DFT results

InTiSBr5 [P21], (001) surface
functional: the study of adsorption in HSE06+D4 (starting from r²SCAN+rVV10's structures)
H* adsorption energy ΔE_ads (hybrid DFT, HSE06+D4): -0.67 eV